Simulation summary

r2SCAN predicts that Sn at the [1-100](11-22) STGB in hcp Ru (tilt axis [1-100], boundary plane (11-22)) (most stable site, one solute atom per 0.95 nm²) has a distance from the Sn solute to the nearest Ru atom of 2.68 angstrom, a Bader charge on the Sn solute atom of 0.61 e and a Voronoi volume of the Sn solute of 15.3 Å3.